First-principles data

monoclinic VCrTe4 in C2/m by r²SCAN+rVV10 => bulk modulus 39 GPa
monoclinic Al2Cu8Si in C2/m by r²SCAN => nearest neighbours (Cu–Si) 2.47 Å, nearest neighbours (Cu–Al) 2.50 Å, nearest neighbours (Cu–Cu) 2.50 Å